Relaxed structures from a DFT study of these cases:
- tetrakis(dimethylamido)hafnium adsorbed on a full inhibitor layer of phenol (bound by phenol → C6H5O* + ½ H2; 2.5 per nm²) on bare Ru(0001)
- the reaction Hf(NMe2)4 → C8H23HfN4* + H* (by C-H scission; Hf(NMe2)4 = tetrakis(dimethylamido)hafnium) at a full inhibitor layer of phenol (bound by phenol → C6H5O* + ½ H2; 2.5 per nm²) on bare Ru(0001)
- the reaction [C6H5O]* + Hf(NMe2)4 → NMe2* + [C6H5O]Hf(NMe2)3* (Hf(NMe2)4 = tetrakis(dimethylamido)hafnium) at a full inhibitor layer of phenol (bound by phenol → C6H5O* + ½ H2; 2.5 per nm²) on bare Ru(0001)
- the reaction Hf(NMe2)4 → Hf(NMe2)3* + NMe2* (Hf(NMe2)4 = tetrakis(dimethylamido)hafnium) at a full inhibitor layer of phenol (bound by phenol → C6H5O* + ½ H2; 2.5 per nm²) on bare Ru(0001)
- tetrakis(dimethylamido)hafnium adsorbed on a full inhibitor layer of phenol (bound by phenol → C6H5O* + ½ H2; 2.5 per nm²), less one molecule per cell, on bare Ru(0001)
- the reaction Hf(NMe2)4 → C8H23HfN4* + H* (by C-H scission; Hf(NMe2)4 = tetrakis(dimethylamido)hafnium) at a full inhibitor layer of phenol (bound by phenol → C6H5O* + ½ H2; 2.5 per nm²), less one molecule per cell, on bare Ru(0001)
- the reaction Hf(NMe2)4 → Hf(NMe2)3* + NMe2* (Hf(NMe2)4 = tetrakis(dimethylamido)hafnium) at a full inhibitor layer of phenol (bound by phenol → C6H5O* + ½ H2; 2.5 per nm²), less one molecule per cell, on bare Ru(0001)
- the reaction [C6H5O]* + Hf(NMe2)4 → NMe2* + [C6H5O]Hf(NMe2)3* (Hf(NMe2)4 = tetrakis(dimethylamido)hafnium) at a full inhibitor layer of phenol (bound by phenol → C6H5O* + ½ H2; 2.5 per nm²), less one molecule per cell, on bare Ru(0001)

They can include metastable forms and reference structures, such as a clean host or a free molecule. Learned potentials proposed many of the starting structures, and made any amorphous part.

A slab (C32H44HfN4O4Ru100), relaxed in r2SCAN+rVV10 with the first 50 atoms held:
185
Lattice="13.485 0 0 -6.7425 11.6784 0 0 0 30" pbc="T T F"
Ru 0 1.557 6
Ru 2.697 1.557 6
Ru 5.394 1.557 6
Ru 8.091 1.557 6
Ru 10.788 1.557 6
Ru -1.349 3.893 6
Ru 1.348 3.893 6
Ru 4.045 3.893 6
Ru 6.742 3.893 6
Ru 9.439 3.893 6
Ru -2.697 6.229 6
Ru 0 6.229 6
Ru 2.697 6.229 6
Ru 5.394 6.229 6
Ru 8.091 6.229 6
Ru -4.046 8.564 6
Ru -1.349 8.564 6
Ru 1.348 8.564 6
Ru 4.045 8.564 6
Ru 6.742 8.564 6
Ru -5.394 10.9 6
Ru -2.697 10.9 6
Ru 0 10.9 6
Ru 2.697 10.9 6
Ru 5.394 10.9 6
Ru 1.348 0.779 8.126
Ru 4.045 0.779 8.126
Ru 6.742 0.779 8.126
Ru 9.439 0.779 8.126
Ru 12.136 0.779 8.126
Ru 0 3.114 8.126
Ru 2.697 3.114 8.126
Ru 5.394 3.114 8.126
Ru 8.091 3.114 8.126
Ru 10.788 3.114 8.126
Ru -1.349 5.45 8.126
Ru 1.348 5.45 8.126
Ru 4.045 5.45 8.126
Ru 6.742 5.45 8.126
Ru 9.439 5.45 8.126
Ru -2.697 7.786 8.126
Ru 0 7.786 8.126
Ru 2.697 7.786 8.126
Ru 5.394 7.786 8.126
Ru 8.091 7.786 8.126
Ru -4.046 10.121 8.126
Ru -1.349 10.121 8.126
Ru 1.348 10.121 8.126
Ru 4.045 10.121 8.126
Ru 6.742 10.121 8.126
Ru 10.794 1.532 10.234
Ru -0.009 1.56 10.238
Ru 5.393 1.56 10.23
Ru 8.098 1.565 10.249
Ru -1.331 3.895 10.243
Ru 0.011 6.215 10.238
Ru -4.045 8.569 10.223
Ru 1.35 8.567 10.246
Ru 4.041 8.571 10.223
Ru 6.738 8.559 10.238
Ru -5.388 10.892 10.249
Ru 2.691 10.902 10.227
Ru 5.397 10.898 10.244
Ru 2.699 1.572 10.251
Ru 1.354 3.889 10.269
Ru 4.046 3.895 10.285
Ru 6.745 3.893 10.261
Ru 9.433 3.897 10.267
Ru -2.684 6.214 10.259
Ru 2.712 6.217 10.283
Ru 5.393 6.22 10.273
Ru 8.092 6.216 10.26
Ru -1.348 8.565 10.265
Ru -2.687 10.9 10.26
Ru -0.003 10.903 10.257
Ru 1.356 0.739 12.264
Ru 6.801 0.764 12.314
Ru 9.464 0.793 12.267
Ru 12.168 0.824 12.343
Ru -0.011 3.023 12.349
Ru 2.677 3.108 12.303
Ru 5.396 3.104 12.324
Ru 8.128 3.08 12.293
Ru 10.756 3.072 12.251
Ru -1.291 5.437 12.316
Ru 1.301 5.434 12.316
Ru -2.683 7.794 12.327
Ru 0.001 7.771 12.258
Ru 2.674 7.782 12.307
Ru 5.386 7.818 12.291
Ru 8.098 7.811 12.292
Ru -4.072 10.119 12.275
Ru -1.316 10.096 12.331
Ru 1.372 10.117 12.293
Ru 6.767 10.136 12.269
Ru 4.005 0.768 12.355
Ru 4.055 5.435 12.366
Ru 9.456 5.403 12.363
Ru 6.737 5.459 12.363
Ru 4.075 10.171 12.37
N -0.673 1.879 14.083
O 0.253 5.824 14.142
C 6.679 0.672 14.447
H 1.147 0.765 14.361
C 6.57 2.107 14.391
H 10.985 2.933 14.412
C -2.844 5.892 14.375
C -2.591 7.32 14.44
C 8.417 7.701 14.418
C 2.657 7.833 14.445
C -3.705 8.197 14.409
C 5.118 8.192 14.416
C 2.464 9.262 14.368
C 4.898 9.634 14.43
C -1.273 11.548 14.419
C 4.18 0.533 14.492
C 4.113 1.96 14.454
C 5.302 2.772 14.455
C 9.315 5.378 14.511
C 8.197 6.27 14.47
C 3.988 7.307 14.504
O -1.214 10.245 14.452
C 3.58 10.162 14.499
O 6.98 5.747 14.631
H 1.469 9.626 14.647
H 7.453 2.687 14.655
H 2.241 4.254 14.7
H -2.04 5.225 14.667
H -3.538 9.226 14.72
H 3.18 2.425 14.76
O 4.202 6.029 14.826
H 1.848 7.217 14.805
H -1.641 7.683 14.812
H 6.051 7.839 14.835
H 5.725 10.254 14.766
H 7.57 0.218 14.87
C 0.316 1.223 14.934
H 5.25 3.76 14.891
H 9.149 4.376 14.887
H 7.695 8.342 14.9
H 3.407 11.167 14.868
H -3.387 11.634 14.895
C 11.799 2.439 14.973
C 0.496 5.283 15.349
H -0.142 0.406 15.51
C 1.582 4.422 15.548
H 11.325 1.647 15.572
H 0.761 1.937 15.636
H -1.248 3.181 15.654
H -1.105 6.327 16.355
H 7.852 3.904 16.503
C -0.305 5.607 16.46
Hf 5.67 6.061 16.453
H 2.432 6.631 16.688
C 1.831 3.86 16.791
H 7.665 9.336 16.79
H 2.689 3.209 16.92
H 6.982 2.459 17.039
H -4.238 7.419 17.082
H 5.941 9.047 17.129
N 7.13 7.317 17.177
C 7.203 3.508 17.287
N 5.994 4.292 17.409
C 6.956 8.735 17.389
H 8.587 5.821 17.457
H 2.625 8.18 17.54
C 8.44 6.892 17.618
C 2.833 7.098 17.581
C -0.06 5.02 17.695
N 4.247 6.825 17.721
C 0.997 4.134 17.871
H 4.834 2.696 18.164
H 7.777 3.506 18.227
C 5.137 3.721 18.432
H 2.273 6.696 18.436
H 7.13 9.009 18.441
H -0.697 5.278 18.534
H 4.24 4.324 18.561
H 8.586 7.088 18.692
H 1.188 3.69 18.84
C 4.663 7.196 19.067
H 5.722 6.993 19.227
H 4.483 8.264 19.266
H 5.659 3.658 19.399
H 4.089 6.63 19.816

A slab (C24H20O4Ru100), relaxed in r2SCAN+rVV10 with the first 50 atoms held:
148
Lattice="13.485 0 0 -6.7425 11.6784 0 0 0 22.5" pbc="T T F"
Ru 0 1.557 6
Ru 2.697 1.557 6
Ru 5.394 1.557 6
Ru 8.091 1.557 6
Ru 10.788 1.557 6
Ru -1.349 3.893 6
Ru 1.348 3.893 6
Ru 4.045 3.893 6
Ru 6.742 3.893 6
Ru 9.439 3.893 6
Ru -2.697 6.229 6
Ru 0 6.229 6
Ru 2.697 6.229 6
Ru 5.394 6.229 6
Ru 8.091 6.229 6
Ru -4.046 8.564 6
Ru -1.349 8.564 6
Ru 1.348 8.564 6
Ru 4.045 8.564 6
Ru 6.742 8.564 6
Ru -5.394 10.9 6
Ru -2.697 10.9 6
Ru 0 10.9 6
Ru 2.697 10.9 6
Ru 5.394 10.9 6
Ru 1.348 0.779 8.126
Ru 4.045 0.779 8.126
Ru 6.742 0.779 8.126
Ru 9.439 0.779 8.126
Ru 12.136 0.779 8.126
Ru 0 3.114 8.126
Ru 2.697 3.114 8.126
Ru 5.394 3.114 8.126
Ru 8.091 3.114 8.126
Ru 10.788 3.114 8.126
Ru -1.349 5.45 8.126
Ru 1.348 5.45 8.126
Ru 4.045 5.45 8.126
Ru 6.742 5.45 8.126
Ru 9.439 5.45 8.126
Ru -2.697 7.786 8.126
Ru 0 7.786 8.126
Ru 2.697 7.786 8.126
Ru 5.394 7.786 8.126
Ru 8.091 7.786 8.126
Ru -4.046 10.121 8.126
Ru -1.349 10.121 8.126
Ru 1.348 10.121 8.126
Ru 4.045 10.121 8.126
Ru 6.742 10.121 8.126
Ru 10.797 1.549 10.242
Ru 2.689 1.563 10.245
Ru 5.393 1.561 10.225
Ru -1.35 3.891 10.245
Ru 0.007 6.216 10.232
Ru -4.044 8.571 10.229
Ru 1.338 8.572 10.246
Ru 4.047 8.571 10.219
Ru 6.742 8.561 10.243
Ru 2.695 10.897 10.244
Ru 0 1.547 10.256
Ru 8.098 1.559 10.251
Ru 1.359 3.885 10.254
Ru 4.044 3.894 10.267
Ru 6.746 3.891 10.255
Ru 9.444 3.889 10.258
Ru -2.682 6.217 10.258
Ru 2.711 6.22 10.261
Ru 5.395 6.221 10.276
Ru 8.094 6.22 10.257
Ru -1.354 8.565 10.273
Ru -5.391 10.898 10.254
Ru -2.689 10.901 10.264
Ru -0.005 10.906 10.267
Ru 5.4 10.893 10.252
Ru 1.312 0.754 12.29
Ru 4.002 0.774 12.323
Ru 6.788 0.775 12.319
Ru 9.485 0.801 12.275
Ru 12.148 0.792 12.297
Ru 10.791 3.04 12.283
Ru 0.003 3.051 12.286
Ru 2.659 3.095 12.301
Ru 5.4 3.113 12.325
Ru 8.143 3.075 12.291
Ru -1.284 5.423 12.326
Ru 1.316 5.434 12.282
Ru 9.481 5.391 12.345
Ru -2.694 7.791 12.333
Ru -0.006 7.775 12.264
Ru 2.653 7.793 12.295
Ru 5.394 7.793 12.307
Ru 8.104 7.807 12.309
Ru -4.087 10.133 12.284
Ru -1.332 10.111 12.346
Ru 1.35 10.121 12.297
Ru 4.045 10.144 12.343
Ru 6.774 10.153 12.293
Ru 4.024 5.438 12.353
Ru 6.763 5.443 12.35
O 0.184 5.825 14.047
C 4.135 2.131 14.438
C 6.586 2.17 14.431
O 3.887 5.715 14.427
C -2.826 5.895 14.431
C 8.189 6.12 14.42
C 3.866 7.021 14.389
C 8.334 7.577 14.439
C 2.621 7.751 14.431
C 5.113 7.762 14.44
C -3.821 8.143 14.447
C 2.642 9.188 14.39
C -1.346 11.653 14.42
C 4.136 0.695 14.469
C 6.637 0.731 14.46
C 5.351 2.888 14.483
C 9.368 5.304 14.501
O 7.022 5.538 14.452
C -2.656 7.331 14.467
C 5.093 9.195 14.477
C 3.871 9.927 14.502
O -1.327 10.346 14.458
H 0.616 3.251 14.551
H 3.215 2.65 14.717
H 7.489 2.716 14.706
H -2 5.268 14.743
H -3.709 9.183 14.748
H 1.71 9.701 14.653
H 5.334 3.909 14.848
H 1.74 7.235 14.784
H 5.935 7.194 14.848
H 6.002 9.722 14.768
H 3.274 0.165 14.86
H 7.505 0.239 14.886
H 9.254 4.286 14.857
H -1.734 7.75 14.851
H 7.56 8.151 14.93
H 3.856 10.936 14.895
C 0.276 5.255 15.273
C 0.482 3.883 15.436
H -0.033 7.122 16.286
C 0.133 6.058 16.409
C 0.55 3.326 16.702
H 0.711 2.259 16.805
C 0.205 5.492 17.676
C 0.413 4.128 17.832
H 0.099 6.128 18.548
H 0.471 3.692 18.822

A slab (C32H44HfN4O4Ru100), relaxed in r2SCAN+rVV10 with the first 50 atoms held:
185
Lattice="13.485 0 0 -6.7425 11.6784 0 0 0 30" pbc="T T F"
Ru 0 1.557 6
Ru 2.697 1.557 6
Ru 5.394 1.557 6
Ru 8.091 1.557 6
Ru 10.788 1.557 6
Ru -1.349 3.893 6
Ru 1.348 3.893 6
Ru 4.045 3.893 6
Ru 6.742 3.893 6
Ru 9.439 3.893 6
Ru -2.697 6.229 6
Ru 0 6.229 6
Ru 2.697 6.229 6
Ru 5.394 6.229 6
Ru 8.091 6.229 6
Ru -4.046 8.564 6
Ru -1.349 8.564 6
Ru 1.348 8.564 6
Ru 4.045 8.564 6
Ru 6.742 8.564 6
Ru -5.394 10.9 6
Ru -2.697 10.9 6
Ru 0 10.9 6
Ru 2.697 10.9 6
Ru 5.394 10.9 6
Ru 1.348 0.779 8.126
Ru 4.045 0.779 8.126
Ru 6.742 0.779 8.126
Ru 9.439 0.779 8.126
Ru 12.136 0.779 8.126
Ru 0 3.114 8.126
Ru 2.697 3.114 8.126
Ru 5.394 3.114 8.126
Ru 8.091 3.114 8.126
Ru 10.788 3.114 8.126
Ru -1.349 5.45 8.126
Ru 1.348 5.45 8.126
Ru 4.045 5.45 8.126
Ru 6.742 5.45 8.126
Ru 9.439 5.45 8.126
Ru -2.697 7.786 8.126
Ru 0 7.786 8.126
Ru 2.697 7.786 8.126
Ru 5.394 7.786 8.126
Ru 8.091 7.786 8.126
Ru -4.046 10.121 8.126
Ru -1.349 10.121 8.126
Ru 1.348 10.121 8.126
Ru 4.045 10.121 8.126
Ru 6.742 10.121 8.126
Ru 2.7 1.545 10.246
Ru 10.81 1.549 10.231
Ru 5.388 1.555 10.242
Ru 8.099 1.553 10.242
Ru -1.347 3.883 10.249
Ru 1.337 3.896 10.244
Ru -2.694 6.232 10.225
Ru 0.016 6.229 10.246
Ru -4.05 8.567 10.231
Ru 1.348 8.57 10.24
Ru 4.038 8.572 10.228
Ru 6.735 8.562 10.241
Ru -0.005 10.9 10.246
Ru 0.007 1.565 10.262
Ru 4.057 3.896 10.274
Ru 6.738 3.889 10.27
Ru 9.448 3.902 10.254
Ru 2.703 6.223 10.266
Ru 5.393 6.224 10.272
Ru 8.084 6.22 10.256
Ru -1.361 8.559 10.251
Ru -5.385 10.904 10.254
Ru -2.688 10.901 10.267
Ru 2.692 10.907 10.25
Ru 5.4 10.897 10.264
Ru 1.361 0.734 12.282
Ru 6.822 0.749 12.321
Ru 9.501 0.814 12.283
Ru 12.202 0.776 12.322
Ru 10.779 3.048 12.29
Ru 2.683 3.081 12.256
Ru 5.393 3.074 12.332
Ru 8.102 3.1 12.251
Ru -1.366 5.449 12.254
Ru 1.317 5.4 12.326
Ru -2.692 7.779 12.348
Ru -0.011 7.763 12.255
Ru 2.638 7.761 12.327
Ru 5.376 7.812 12.285
Ru 8.09 7.801 12.299
Ru -4.086 10.137 12.289
Ru -1.3 10.057 12.314
Ru 1.369 10.1 12.279
Ru 6.779 10.147 12.28
Ru 4.012 0.758 12.429
Ru 0.04 3.18 12.356
Ru 4.063 5.438 12.352
Ru 6.715 5.449 12.36
Ru 9.454 5.393 12.363
Ru 4.067 10.143 12.364
H -0.878 1.704 14.135
O 9.974 2.206 14.121
H 2.794 3.549 14.138
N 0.807 4.33 14.098
C 6.879 0.495 14.447
C 6.702 1.919 14.366
C -2.986 5.757 14.362
C 8.35 7.646 14.436
C -3.751 8.095 14.436
C 5.034 8.09 14.4
C 2.374 9.153 14.378
C 4.814 9.526 14.442
O -0.934 10.01 14.429
C -1.029 11.31 14.423
C 4.406 0.234 14.538
C 5.403 2.532 14.461
C 9.16 5.289 14.483
C 8.084 6.226 14.47
C -2.671 7.176 14.458
C 3.896 7.202 14.454
C 2.568 7.728 14.463
C 3.497 10.05 14.495
C 4.276 1.636 14.578
H 7.57 2.533 14.598
H -2.24 5.028 14.635
O 6.86 5.724 14.618
H -0.56 5.777 14.74
O 4.11 5.901 14.714
H 1.383 9.514 14.662
H 7.817 0.087 14.808
C 1.861 3.584 14.752
H 8.966 4.28 14.826
H 1.767 7.097 14.821
H 5.968 7.73 14.81
H -3.557 9.108 14.777
H 5.63 10.148 14.794
H -1.731 7.498 14.895
H 7.641 8.311 14.907
H 3.33 11.043 14.889
H -3.128 11.284 14.933
C 12.025 1.329 15.009
H 3.369 2.007 15.014
H 1.541 2.576 15.039
H 5.338 3.49 14.966
C 10.673 1.677 15.135
C -0.018 4.927 15.142
H 2.237 4.104 15.645
H -0.713 4.199 15.582
H 0.263 0.44 15.912
H 0.611 5.305 15.955
C 12.704 0.71 16.052
C 10.031 1.416 16.355
Hf 5.521 5.997 16.398
H 8.984 1.678 16.461
H 2.396 5.948 16.457
H 7.763 3.874 16.561
H 7.432 9.286 16.767
H 6.864 2.395 16.93
H 5.704 9.001 17.067
N 6.898 7.275 17.215
H 9.016 7.374 17.165
C 12.056 0.437 17.25
C 7.041 3.433 17.252
N 5.81 4.188 17.281
C 10.72 0.805 17.395
C 2.571 6.431 17.415
H 1.991 7.368 17.433
C 6.71 8.7 17.366
H 8.347 5.792 17.59
N 3.983 6.656 17.603
H 4.576 2.519 17.671
C 8.199 6.868 17.705
C 4.824 3.505 18.097
H 5.841 11.633 18.064
H 7.512 3.39 18.247
H 3.908 4.091 18.169
H 2.155 5.783 18.205
H 10.202 0.604 18.326
H 6.852 9.012 18.413
H 8.317 7.106 18.773
C 4.195 7.267 18.905
H 3.717 8.256 18.971
H 5.198 3.332 19.117
H 5.257 7.379 19.116
H 3.755 6.646 19.7

A slab (C32H44HfN4O4Ru100), relaxed in r2SCAN+rVV10 with the first 50 atoms held:
185
Lattice="13.485 0 0 -6.7425 11.6784 0 0 0 30" pbc="T T F"
Ru 0 1.557 6
Ru 2.697 1.557 6
Ru 5.394 1.557 6
Ru 8.091 1.557 6
Ru 10.788 1.557 6
Ru -1.349 3.893 6
Ru 1.348 3.893 6
Ru 4.045 3.893 6
Ru 6.742 3.893 6
Ru 9.439 3.893 6
Ru -2.697 6.229 6
Ru 0 6.229 6
Ru 2.697 6.229 6
Ru 5.394 6.229 6
Ru 8.091 6.229 6
Ru -4.046 8.564 6
Ru -1.349 8.564 6
Ru 1.348 8.564 6
Ru 4.045 8.564 6
Ru 6.742 8.564 6
Ru -5.394 10.9 6
Ru -2.697 10.9 6
Ru 0 10.9 6
Ru 2.697 10.9 6
Ru 5.394 10.9 6
Ru 1.348 0.779 8.126
Ru 4.045 0.779 8.126
Ru 6.742 0.779 8.126
Ru 9.439 0.779 8.126
Ru 12.136 0.779 8.126
Ru 0 3.114 8.126
Ru 2.697 3.114 8.126
Ru 5.394 3.114 8.126
Ru 8.091 3.114 8.126
Ru 10.788 3.114 8.126
Ru -1.349 5.45 8.126
Ru 1.348 5.45 8.126
Ru 4.045 5.45 8.126
Ru 6.742 5.45 8.126
Ru 9.439 5.45 8.126
Ru -2.697 7.786 8.126
Ru 0 7.786 8.126
Ru 2.697 7.786 8.126
Ru 5.394 7.786 8.126
Ru 8.091 7.786 8.126
Ru -4.046 10.121 8.126
Ru -1.349 10.121 8.126
Ru 1.348 10.121 8.126
Ru 4.045 10.121 8.126
Ru 6.742 10.121 8.126
Ru 2.702 1.55 10.24
Ru 5.399 1.559 10.237
Ru 8.1 1.562 10.238
Ru 10.809 1.555 10.242
Ru -1.354 3.878 10.245
Ru 1.338 3.894 10.248
Ru -2.695 6.231 10.226
Ru 0.018 6.226 10.248
Ru -4.051 8.566 10.225
Ru 1.345 8.565 10.247
Ru 4.035 8.568 10.227
Ru 6.734 8.564 10.242
Ru -0.003 10.891 10.248
Ru 2.689 10.902 10.23
Ru 0.001 1.561 10.258
Ru 4.05 3.901 10.276
Ru 6.742 3.89 10.265
Ru 9.444 3.895 10.268
Ru 2.702 6.221 10.271
Ru 5.386 6.219 10.268
Ru 8.082 6.22 10.255
Ru -1.358 8.56 10.26
Ru -5.393 10.903 10.252
Ru -2.684 10.901 10.264
Ru 5.397 10.898 10.266
Ru 9.483 0.757 12.244
Ru 1.373 0.727 12.271
Ru 6.846 0.747 12.349
Ru 4.049 0.765 12.32
Ru 12.187 0.776 12.347
Ru 2.698 3.1 12.26
Ru 8.094 3.084 12.268
Ru 10.785 3.064 12.321
Ru 0.025 3.18 12.329
Ru 1.331 5.372 12.345
Ru -1.364 5.455 12.251
Ru -2.692 7.785 12.336
Ru -0.015 7.763 12.267
Ru 2.628 7.752 12.334
Ru 5.37 7.81 12.281
Ru 8.084 7.812 12.297
Ru -4.082 10.149 12.286
Ru -1.341 10.088 12.329
Ru 1.37 10.085 12.288
Ru 6.769 10.15 12.279
Ru 5.399 3.081 12.372
Ru 4.059 5.439 12.363
Ru 9.45 5.409 12.35
Ru 6.717 5.459 12.351
Ru 4.055 10.136 12.364
H -0.647 1.693 13.999
N 0.765 4.222 14.089
H 2.193 2.62 14.176
C 7.169 1.8 14.38
O 10.441 2.814 14.359
C -3.003 5.876 14.375
C 8.323 7.749 14.443
C 4.991 8.107 14.393
C -3.784 8.207 14.426
C 2.302 9.114 14.396
C 4.732 9.54 14.434
O -1.383 10.277 14.445
C -1.191 11.57 14.414
C 6.908 0.398 14.466
C 4.439 0.829 14.458
C 4.753 2.249 14.515
C 6.076 2.736 14.458
C 9.146 5.401 14.473
C 8.064 6.333 14.469
C 3.874 7.195 14.458
C -2.698 7.293 14.465
C 2.537 7.693 14.474
C 3.406 10.042 14.495
H 8.169 2.144 14.648
H -2.259 5.146 14.648
O 6.848 5.817 14.614
H -0.499 5.789 14.694
O 4.114 5.896 14.713
H -3.586 9.233 14.73
H 1.308 9.439 14.706
C 1.715 3.393 14.819
H 6.284 3.727 14.826
H 8.965 4.394 14.823
H 1.755 7.041 14.836
H 5.927 7.777 14.822
H 5.532 10.173 14.797
H 0.931 11.403 14.833
C 12.226 1.298 14.86
H 4.023 2.921 14.93
H -1.754 7.623 14.885
H 7.601 8.423 14.879
H 3.23 11.038 14.889
H 3.54 0.473 14.953
C -0.02 4.907 15.114
C 11.03 1.975 15.18
H 2.485 4.004 15.303
H 0.351 0.065 15.545
H 1.194 2.796 15.583
H -0.765 4.234 15.561
C 12.882 0.517 15.812
H 0.632 5.25 15.923
Hf 5.515 6.008 16.417
C 10.47 1.746 16.456
H 2.442 5.731 16.475
H 7.848 3.986 16.628
H 9.539 2.243 16.708
H 7.383 9.308 16.78
H 7.027 2.463 16.987
H 5.654 9 17.043
C 12.334 0.327 17.071
N 6.875 7.296 17.24
H 8.987 7.455 17.191
C 7.127 3.513 17.301
N 5.853 4.196 17.27
C 11.115 0.938 17.376
C 2.562 6.285 17.404
H 1.913 7.175 17.357
C 6.658 8.719 17.369
H 4.72 2.451 17.622
H 8.365 5.86 17.638
N 3.949 6.628 17.602
C 8.185 6.931 17.737
H 6.102 11.402 17.81
C 4.869 3.459 18.04
H 3.909 3.976 18.04
H 2.179 5.656 18.225
H 7.563 3.513 18.312
H 10.671 0.792 18.354
H 6.769 9.045 18.415
H 8.295 7.188 18.802
C 4.093 7.327 18.867
H 3.553 8.287 18.862
H 5.185 3.335 19.086
H 5.14 7.517 19.092
H 3.674 6.729 19.69

A slab (C24H20O4Ru100), relaxed in r2SCAN+rVV10 with the first 50 atoms held:
148
Lattice="13.485 0 0 -6.7425 11.6784 0 0 0 22.5" pbc="T T F"
Ru 0 1.557 6
Ru 2.697 1.557 6
Ru 5.394 1.557 6
Ru 8.091 1.557 6
Ru 10.788 1.557 6
Ru -1.349 3.893 6
Ru 1.348 3.893 6
Ru 4.045 3.893 6
Ru 6.742 3.893 6
Ru 9.439 3.893 6
Ru -2.697 6.229 6
Ru 0 6.229 6
Ru 2.697 6.229 6
Ru 5.394 6.229 6
Ru 8.091 6.229 6
Ru -4.046 8.564 6
Ru -1.349 8.564 6
Ru 1.348 8.564 6
Ru 4.045 8.564 6
Ru 6.742 8.564 6
Ru -5.394 10.9 6
Ru -2.697 10.9 6
Ru 0 10.9 6
Ru 2.697 10.9 6
Ru 5.394 10.9 6
Ru 1.348 0.779 8.126
Ru 4.045 0.779 8.126
Ru 6.742 0.779 8.126
Ru 9.439 0.779 8.126
Ru 12.136 0.779 8.126
Ru 0 3.114 8.126
Ru 2.697 3.114 8.126
Ru 5.394 3.114 8.126
Ru 8.091 3.114 8.126
Ru 10.788 3.114 8.126
Ru -1.349 5.45 8.126
Ru 1.348 5.45 8.126
Ru 4.045 5.45 8.126
Ru 6.742 5.45 8.126
Ru 9.439 5.45 8.126
Ru -2.697 7.786 8.126
Ru 0 7.786 8.126
Ru 2.697 7.786 8.126
Ru 5.394 7.786 8.126
Ru 8.091 7.786 8.126
Ru -4.046 10.121 8.126
Ru -1.349 10.121 8.126
Ru 1.348 10.121 8.126
Ru 4.045 10.121 8.126
Ru 6.742 10.121 8.126
Ru 10.805 1.544 10.231
Ru 2.694 1.563 10.247
Ru 5.391 1.56 10.226
Ru 8.1 1.551 10.242
Ru 9.452 3.898 10.246
Ru -2.68 6.226 10.229
Ru -4.042 8.571 10.227
Ru 1.34 8.567 10.247
Ru 4.044 8.566 10.227
Ru 6.741 8.561 10.247
Ru -5.393 10.897 10.248
Ru 0.006 1.551 10.252
Ru -1.348 3.888 10.255
Ru 1.349 3.887 10.264
Ru 4.042 3.891 10.262
Ru 6.744 3.894 10.266
Ru 0.006 6.221 10.256
Ru 2.706 6.224 10.252
Ru 5.395 6.224 10.277
Ru 8.089 6.225 10.251
Ru -1.354 8.563 10.261
Ru -2.689 10.901 10.261
Ru -0.005 10.903 10.265
Ru 2.695 10.897 10.264
Ru 5.397 10.889 10.267
Ru 1.339 0.751 12.28
Ru 4.008 0.772 12.326
Ru 6.781 0.773 12.309
Ru 9.486 0.808 12.293
Ru 12.189 0.76 12.329
Ru 10.777 3.042 12.29
Ru 0.035 3.122 12.289
Ru 2.639 3.101 12.304
Ru 5.394 3.109 12.322
Ru 8.104 3.104 12.252
Ru -1.295 5.402 12.319
Ru 1.319 5.426 12.285
Ru 4.027 5.426 12.337
Ru 9.491 5.408 12.328
Ru -2.676 7.787 12.334
Ru -0.01 7.768 12.27
Ru 2.628 7.774 12.333
Ru 5.394 7.787 12.321
Ru 8.113 7.803 12.31
Ru -4.09 10.136 12.283
Ru -1.328 10.104 12.339
Ru 1.341 10.102 12.293
Ru 4.039 10.113 12.335
Ru 6.786 10.137 12.29
Ru 6.769 5.447 12.354
H -0.931 1.688 14.12
O 9.915 2.123 14.081
C 6.658 0.719 14.45
C 4.156 2.122 14.442
C 6.607 2.156 14.423
O 3.91 5.613 14.425
C -2.73 5.937 14.359
C 8.276 6.098 14.416
C 3.86 6.917 14.402
C 8.386 7.557 14.437
C 5.092 7.686 14.449
C 2.572 9.037 14.402
C -1.326 11.642 14.415
C 4.157 0.685 14.471
C 5.373 2.875 14.483
C 9.476 5.301 14.47
O 7.113 5.505 14.452
C -2.598 7.372 14.467
C 2.59 7.604 14.469
C -3.782 8.156 14.454
C 5.033 9.116 14.476
C 3.787 9.811 14.48
O -1.31 10.336 14.452
H -1.847 5.327 14.594
H 3.234 2.641 14.714
H 7.514 2.702 14.679
H 1.635 9.536 14.671
H 5.362 3.897 14.842
H 9.398 4.274 14.807
H 1.733 7.049 14.835
H -3.694 9.195 14.762
H 5.917 9.672 14.783
H 3.299 0.153 14.867
H 7.535 0.219 14.851
C 11.964 1.223 14.944
H 5.932 7.139 14.852
H -1.682 7.803 14.856
H 7.594 8.108 14.929
H 3.739 10.8 14.913
C 10.605 1.538 15.077
H 0.213 0.333 15.821
C 12.645 0.558 15.958
C 9.952 1.205 16.27
H 8.905 1.461 16.385
C 11.986 0.208 17.129
C 10.642 0.547 17.28
H 5.769 11.37 17.922
H 10.122 0.291 18.195
